Computed values

When Y2Sc2In2O in I4/mmm is calculated with r²SCAN, the ΔE$_{f}$ is -1.40 eV atom⁻¹.